Task: estimate the r2SCAN-D4//ωB97X-D3(BJ) result for gas-phase CH3OH activation by Ru(CO)3 through oxidative addition to yield RuH(CH3O)(CO)3 (remark: the same calculation in ωB97M-V missed its lab check on transition metals' reaction enthalpies).
Answer: reaction enthalpy at 298 K -134.6 kJ/mol

Q: What does HSE06-D3//r2SCAN+rVV10 give for HCl-adsorbed hydroxylated wurtzite ZnO(0001) slab with 5.6 bridging OH/nm² (coverage 0.92 per nm², reacted: split into Cl (on Zn) and H (on O), 1 Cl-H bond opened) (remark: not checked against measurements; the slab has an unscreened polarization field)?
A: The reactive adsorption energy from the gas (negative if exothermic) is -2.51 eV.

Q: What does rev-vdW-DF2 give for a (102)-oriented surface of MoSi2 (molybdenum disilicide) (I4/mmm, no. 139) (outer planes as cut: Mo/Si/Si/Mo at depths of 0.0/0.4/0.8/1.2 Å, axes: 3.2 × 3.2 × 7.9 Å) (remark: not checked against measurements)?
A: The surface energy (at mid-range chemical potentials) is 3.11 J/m2, the surface energy (Si-poor limit) is 2.98 J/m2 and the surface energy (Si-rich limit) is 3.24 J/m2.

Q: What does LAK on r2SCAN geometries give for a Zn atom (bonded to 4 O; 3.89 Å from the defect) at an O vacancy holding one H (charge -1; as H on metal; the missing O was bonded to 1 In, 1 Ga and 2 Zn; nearest metals Zn at 1.8 Å, In at 2.0 Å, Ga at 2.2 Å, Zn at 2.3 Å and In at 3.4 Å) in amorphous InGaZnO4 (cooled at 270 K/ps) (remark: such values missed their lab check; a learned potential made the glass; it may ionize in a larger cell; metals trap two of the electrons, and in HSE06 such forms are almost never as stable as charge +1; includes a lasting rearrangement of the glass)?
A: The quadrupole coupling C_Q of ⁶⁷Zn is 31.1 MHz.